Computed values

| formula | symmetry | case | theory | remark | result |
|---|---|---|---|---|---|
| wurtzite CdS | P63mc | interstitial Ru | r²SCAN+rVV10 | - | net atomic charge of Ru from Bader analysis, defect charge state +3 0.87 e; net atomic charge of Ru from Bader analysis, defect charge state +2 0.65 e; net atomic charge of Ru from Bader analysis, defect charge state +1 0.37 e; net atomic charge of Ru from Bader analysis, defect charge state 0 0.13 e |
| 2H-moly disulfide | P6₃/mmc | Ru-for-Mo substitution | r²SCAN+rVV10 | - | net atomic charge of Ru from Bader analysis, defect charge state +2 0.64 e; net atomic charge of Ru from Bader analysis, defect charge state +1 0.64 e; net atomic charge of Ru from Bader analysis, defect charge state 0 0.60 e; net atomic charge of Ru from Bader analysis, defect charge state -1 0.62 e |
| c-boron monoarsenide | - | Ru-for-B substitution | r2SCAN meta-GGA | - | net atomic charge of Ru from Bader analysis, defect charge state +1 -0.07 e; net atomic charge of Ru from Bader analysis, defect charge state 0 -0.14 e; net atomic charge of Ru from Bader analysis, defect charge state -1 -0.21 e |
| Ru(0001) with an adatom | - | added Ru atom (originally bonded to 3 Ru) carrying 2 CO, 1.57 nm² cell | r²SCAN+rVV10 | a state may be metastable; its electronic state is in doubt | atoms-in-molecules (AIM) Bader charge of Ru 0.37 e; total Bader charge on the ligands -0.44 e; outward displacement of the Ru atom 0.23 Å; minimum Ru-surface bond length 2.42 Å; number of surface bonds retained by the Ru atom 3 |
| B-ditantalum pentoxide | - | Ru-for-Ta substitution | r2SCAN meta-GGA | - | net atomic charge of Ru from Bader analysis, defect charge state +3 2.52 e; net atomic charge of Ru from Bader analysis, defect charge state +2 2.42 e; net atomic charge of Ru from Bader analysis, defect charge state +1 2.32 e; net atomic charge of Ru from Bader analysis, defect charge state 0 2.21 e; net atomic charge of Ru from Bader analysis, defect charge state -1 1.97 e; net atomic charge of Ru from Bader analysis, defect charge state -2 1.71 e |
| trigonal yttrium oxide fluoride | - | Ru at an interstitial site | r2SCAN meta-GGA | - | net atomic charge of Ru from Bader analysis, defect charge state -2 -0.75 e |
| ferroelectric lithium metatantalate | R3c | Ru at an interstitial site | r2SCAN meta-GGA | - | net atomic charge of Ru from Bader analysis, defect charge state +6 2.19 e; net atomic charge of Ru from Bader analysis, defect charge state +5 2.05 e; net atomic charge of Ru from Bader analysis, defect charge state +4 1.77 e; net atomic charge of Ru from Bader analysis, defect charge state +3 1.44 e; net atomic charge of Ru from Bader analysis, defect charge state +2 1.11 e; net atomic charge of Ru from Bader analysis, defect charge state 0 0.49 e |
| wurtzite GaN | P63mc | interstitial Ru | r2SCAN meta-GGA | this charge state isn't settled | net atomic charge of Ru from Bader analysis, defect charge state 0 0.03 e |
| zinc-blende gallium monophosphide | F4̄3m | Ru-for-Ga substitution | r2SCAN meta-GGA | - | net atomic charge of Ru from Bader analysis, defect charge state +1 0.23 e; net atomic charge of Ru from Bader analysis, defect charge state 0 0.19 e; net atomic charge of Ru from Bader analysis, defect charge state -1 0.09 e; net atomic charge of Ru from Bader analysis, defect charge state -2 0.00 e |
| alpha-beryllium monoxide | - | Ru at an interstitial site | r2SCAN meta-GGA | - | net atomic charge of Ru from Bader analysis, defect charge state -1 -0.85 e; net atomic charge of Ru from Bader analysis, defect charge state -2 -1.53 e; net atomic charge of Ru from Bader analysis, defect charge state -4 -3.01 e |
| Cu2O | Pn-3m | interstitial Ru | r2SCAN meta-GGA | the guest may have taken a host atom's site; this charge state isn't settled | net atomic charge of Ru from Bader analysis, defect charge state +1 0.56 e |
| zinc-blende AlAs | F-43m | interstitial Ru | r2SCAN meta-GGA | - | net atomic charge of Ru from Bader analysis, defect charge state +2 -0.37 e; net atomic charge of Ru from Bader analysis, defect charge state +1 -0.54 e; net atomic charge of Ru from Bader analysis, defect charge state 0 -0.71 e |